formula	symmetry	functional	largest single-site spin moment (m_max) [μB]
Mn4TiSnO8	I-4m2	DFT (r2SCAN)	4.490
V2FeO3F3	P2_1, monoclinic	PBE+U	3.740